DFT results

HSE06 hybrid DFT predicts that Ti4MoIr3 (I4/mmm, tetragonal) (cell parameters taken from Hf4MoIr3) has a DOS within ~0.2 eV of EF of 0.406 states/eV per atom, a G_Hill of 43.87 GPa, an E_Hill of 115.3 GPa, a second-order elastic constant C11 of 196.9 GPa, a second-order elastic constant C12 of 80.56 GPa and a second-order elastic constant C13 of 34.46 GPa.